DFT results

crystal, space group, case, theory, remark, ballistic conductance per area (across the (001) plane) [×10¹⁵ S/m²], ballistic conductance per area (across the (100) plane) [×10¹⁵ S/m²], ballistic conductance per area (across the (010) plane) [×10¹⁵ S/m²], ballistic conductance per area (across the (110) plane) [×10¹⁵ S/m²], ballistic conductance per area (across the (101) plane) [×10¹⁵ S/m²], ballistic conductance per area (across the (011) plane) [×10¹⁵ S/m²]
Lu2Ni2In, Cmmm, cell chosen so that a < b, GGA-PBEsol, not checked against measurements, 0.554, 0.640, 0.328, 0.636, 0.685, 0.559